First-principles data

formula & symmetry & functional & result \\
\hline
Tl2Ra2Cu2HgO8 & I4mm & r²SCAN & density-of-states mass of conduction electrons 1.8 m_e; effective conduction band density of states (300 K) 6.2e+19 per cm³; CB1–CB2 separation within the CBM spin channel 0.16 eV; m$_h$ 2.6 m_e; m$_{dh}$* 3.7 m_e; N$_V$ (300 K) 1.8e+20 per cm³ \\
W2O2(PO4)(P2O7) & P-1 & r²SCAN+U & density-of-states mass of conduction electrons 10 m_e; effective conduction band density of states (300 K) 8.5e+20 per cm³; CB1–CB2 separation within the CBM spin channel 0.01 eV; absolute energy difference between the majority- and minority-spin conduction band edges 0.01 eV; m$_h$ 4.9 m_e; m$_{dh}$* 5.2 m_e \\
Li3LuAs2 & P-3m1 & r²SCAN & density-of-states mass of conduction electrons 0.99 m_e; effective conduction band density of states (300 K) 2.5e+19 per cm³; energy separation between the two lowest conduction bands 1.97 eV; m$_h$ 0.31 m_e; m$_{dh}$* 0.49 m_e; N$_V$ (300 K) 8.6e+18 per cm³ \\
Br4 Mn1 Rb1 Tl1 & P2$_1$/m & r²SCAN+U+rVV10 & density-of-states mass of conduction electrons 0.86 m_e; effective conduction band density of states (300 K) 2e+19 per cm³; CB1–CB2 separation within the CBM spin channel 0.18 eV; m$_h$ 10 m_e; m$_{dh}$* 12 m_e; N$_V$ (300 K) 1.1e+21 per cm³ \\
Cd1 Mg2 Se5 Zn2 & Imm2 & r²SCAN+rVV10 & density-of-states mass of conduction electrons 0.16 m_e; effective conduction band density of states (300 K) 1.7e+18 per cm³; energy separation between the two lowest conduction bands 1.53 eV; m$_h$ 0.60 m_e; m$_{dh}$* 1.4 m_e; N$_V$ (300 K) 3.9e+19 per cm³ \\
Cs2 F6 Ru1 & I4/mmm & r²SCAN & density-of-states mass of conduction electrons 31 m_e; effective conduction band density of states (300 K) 4.4e+21 per cm³; CB1–CB2 separation within the CBM spin channel 0.00 eV; m$_{dh}$* 23 m_e; N$_V$ (300 K) 2.8e+21 per cm³; VB1–VB2 splitting in the spin channel of the VBM 0.00 eV \\
Cu2 P1 Rb4 Sb1 & Amm2 & r²SCAN+rVV10 & density-of-states mass of conduction electrons 0.43 m_e; effective conduction band density of states (300 K) 7.1e+18 per cm³; energy separation between the two lowest conduction bands 0.30 eV; m$_h$ 1.9 m_e; m$_{dh}$* 3.7 m_e; N$_V$ (300 K) 1.8e+20 per cm³ \\
Cl4 Co1 Li1 Rb1 & P2$_1$/m & r²SCAN+U+rVV10 & density-of-states mass of conduction electrons 17 m_e; effective conduction band density of states (300 K) 1.8e+21 per cm³; CB1–CB2 separation within the CBM spin channel 0.12 eV; m$_h$ 3.7 m_e; m$_{dh}$* 7.0 m_e; N$_V$ (300 K) 4.7e+20 per cm³ \\
Bi1 Ir1 S1 & Pca2$_1$ & r²SCAN & density-of-states mass of conduction electrons 1.0 m_e; effective conduction band density of states (300 K) 2.6e+19 per cm³; energy separation between the two lowest conduction bands 0.00 eV; m$_h$ 0.60 m_e; m$_{dh}$* 1.6 m_e; N$_V$ (300 K) 5.1e+19 per cm³ \\
Ba1 F7 Fe1 Mn1 & Cc & r²SCAN+U & density-of-states mass of conduction electrons 33 m_e; effective conduction band density of states (300 K) 4.8e+21 per cm³; CB1–CB2 separation within the CBM spin channel 0.00 eV; m$_{dh}$* 24 m_e; N$_V$ (300 K) 3e+21 per cm³; VB1–VB2 splitting in the spin channel of the VBM 0.00 eV \\
F6 Mo1 Sr1 & P-1 & r²SCAN+U & density-of-states mass of conduction electrons 18 m_e; effective conduction band density of states (300 K) 2e+21 per cm³; CB1–CB2 separation within the CBM spin channel 1.07 eV; m$_{dh}$* 34 m_e; N$_V$ (300 K) 5e+21 per cm³; VB1–VB2 splitting in the spin channel of the VBM 0.00 eV \\
Ba1 O4 Si1 Sr1 & P2$_1$2$_1$2$_1$ & r²SCAN & density-of-states mass of conduction electrons 0.54 m_e; effective conduction band density of states (300 K) 9.9e+18 per cm³; energy separation between the two lowest conduction bands 0.07 eV; m$_h$ 4.6 m_e; m$_{dh}$* 5.6 m_e; N$_V$ (300 K) 3.3e+20 per cm³ \\